| Crystal | Space group | Functional | Remark | Bulk modulus B0 [GPa] |
|---|---|---|---|---|
| MgBi2F12 | P-1 | PET-MAD-S 1.6+D3(BJ) (machine-learned potential) | - | 25 |
| Ti2MoCu | Fm-3m | PET-OMAD-S (machine-learned potential) | - | 158 |
| LaY2ScIn4 | R-3m | DFT (PBEsol) | - | 62 |
| Cu2GeSe3 | Cmc21 | DFT (PBEsol) | - | 70 |
| Mg4Hg4SeSTe6 | Cm | PET-OMat-S (machine-learned potential) | - | 36 |
| Ca5S4Se | C2/m | MACE-MPA-0+D3(BJ) (machine-learned potential) | - | 59 |
| Sr3Au4Al2 | C2/m | PET-OMAD-S (machine-learned potential) | - | 55 |
| Ti5FeN6 | C2/m | DFT (PBEsol) | not the ground state | 286 |
| Mg4Te3S | Cm | PET-OMAD-S (machine-learned potential) | - | 38 |
| MgBeHg4S6 | Cm | DFT (PBEsol) | - | 64 |
| Fe4Si3Ge | Im-3m | MACE-MPA-0 (machine-learned potential) | - | 310 |
| Pt6Ag3AuCu4 | P1 | PET-OMAD-S (machine-learned potential) | - | 185 |
| AgCu6 | Immm | EAM (force field) | - | 135 |
| La2GaAl2Ge | P-6m2 | PET-OMAD-S (machine-learned potential) | - | 66 |
| TaMo3Ge4Si4 | Pm | DFT (PBEsol) | - | 185 |
| ScRu3Sn2 | P-3m1 | DFT (PBEsol) | - | 193 |